monoclinic Ga4PAs3 (Cm, #8), point defect C_As (site 6 of 6), 1 in 12
functional: r2SCAN
ΔE_sub: 2.74 eV

TiMn2S6 (P-3m1), Cl substituting for S (site 2 of 3), 1 in 24
functional: r2SCAN+rVV10
ΔE_sub: -0.54 eV

Cu3Au-type PtCu3, point defect Li_Cu, 1 in 24
functional: PET-OMat-S (machine-learned potential)
ΔE_sub: -0.57 eV

tetragonal Cu-Al compound CuAl7 (P4/mmm, #123), point defect Ag_Cu, 1 in 8
functional: r2SCAN
ΔE_sub: 0.45 eV

rhombohedral cadmium zinc sulfide (CdZn6S7) (R3m, #160), point defect P_S (site 4 of 7), 1 in 21
functional: MACE-MPA-0 (machine-learned potential)
ΔE_sub: 1.57 eV

orthorhombic La-Au-Ag-Ga compound La2Au4AgGa3 (C222, #21), point defect In_Au (site 2 of 3), 1 in 12
functional: r2SCAN+rVV10
ΔE_sub: 0.21 eV

trigonal tantalum tungsten molybdenum nitride (Ta2WMoN4) (P3m1, #156), point defect O_N (next to 6 Ta), 1 in 16
functional: PBEsol
ΔE_sub: -0.85 eV

beta-GaSe, point defect Fe_Ga, 1 in 16
functional: r2SCAN+rVV10
ΔE_sub: 1.79 eV

tetragonal Ba-Pd-Ga compound BaPdGa6 (P4/mmm, #123), point defect In_Pd, 1 in 4
functional: HSE06
ΔE_sub: 1.85 eV

γ-Ni, point defect W_Ni, 1 in 27
functional: BEEF-vdW
ΔE_sub: -0.09 eV

hexagonal titanium thallium carbide (Ti2TlC) (P63/mmc, #194), point defect N_C, 1 in 8
functional: r2SCAN
ΔE_sub: -1.76 eV

In4Al2NP5 (Pm), Si substituting for P (site 4 of 5), 1 in 10
functional: r2SCAN
ΔE_sub: 2.07 eV